Computed values

* BeMgH4 in I4_1/a: r²SCAN average H2 desorption energy for complete release 0.54 eV per molecule, total releasable H2 content by weight 10.80 %